DFT results

formula; symmetry; case; theory; result
VTiCN; P4/mmm; +1% uniaxial strain along [001]; DFT-PBEsol; "DOS within ~0.2 eV of EF 0.538 states/eV per atom; Fermi-surface average of vF 4.884 10⁵ m/s; uniaxial stress σ (positive in tension) 5.835 GPa"
TaVO4; Cmmm; on the lattice of TaNbO4; DFT-r2SCAN; "DOS within ~0.2 eV of EF 0.250 states/eV per atom; spin polarization P close to the Fermi level 96.00 %; largest atomic spin magnetic moment 1.849 μ_B"